First-principles data

Q: What does Meep, on r2SCAN+U with the gap of HSE06 give for copper titanate (CuTiO₃) [No. 2]?
A: The wire grid polarizer contrast ratio at 193 nm is 42.5 dB and the wire-grid polarizer transmittance at 193 nm is 27 %.

Task: estimate the Meep, on r2SCAN with the gap of HSE06 result for Ba₂Y₂O₅ [No. 12].
Answer: wire grid polarizer contrast ratio at 193 nm 11.6 dB and wire-grid polarizer transmittance at 193 nm 45 %

Task: estimate the Meep, on r2SCAN with the gap of HSE06 result for Sr5Ge2N6 [C2/m] (gap: HSE06, wavelength: 193, period: 100, width: 30, height: 150).
Answer: wire grid polarizer contrast ratio at 193 nm 46.2 dB and wire-grid polarizer transmittance at 193 nm 28 %

Q: What does Meep, on r2SCAN give for Co₂Fe₄TeSe₅ [No. 6] (gap: own, wavelength: 193, period: 100, width: 30, height: 150)?
A: The wire grid polarizer contrast ratio at 193 nm is 32.7 dB and the wire-grid polarizer transmittance at 193 nm is 28 %.

Task: estimate the Meep, on r2SCAN with the gap of HSE06 result for Nd4Cd15S21 [P31m].
Answer: wire grid polarizer contrast ratio at 193 nm 37.0 dB and wire-grid polarizer transmittance at 193 nm 24 %

Task: estimate the Meep, on r2SCAN with the gap of HSE06 result for InGa₃Al₄I₁₆ [No. 3] (gap: HSE06, wavelength: 193, period: 100, width: 30, height: 150).
Answer: wire grid polarizer contrast ratio at 193 nm 38.0 dB and wire-grid polarizer transmittance at 193 nm 28 %

Q: What does Meep, on r2SCAN+rVV10 with the gap of HSE06 give for Hg₃As₄O₈ [No. 14]?
A: The wire grid polarizer contrast ratio at 193 nm is 42.6 dB and the wire-grid polarizer transmittance at 193 nm is 29 %.

Task: estimate the Meep, on r2SCAN with the gap of HSE06 result for GeOS [No. 24].
Answer: wire grid polarizer contrast ratio at 193 nm 36.1 dB and wire-grid polarizer transmittance at 193 nm 29 %